Simulation summary

Q: What does r2SCAN give for a Si dangling bond (backed by three Si) near the interface of SiO2 on Si(001) under 1.5% biaxial tension (0.9 Å into the Si from interface 2) (remark: one site in one model; one charge is only metastable; the same calculation in HSE06 failed its lab check)?
A: The Et − Ev (+1/0), Si is -0.41 eV and the Et − Ev (0/-1), Si is 0.61 eV.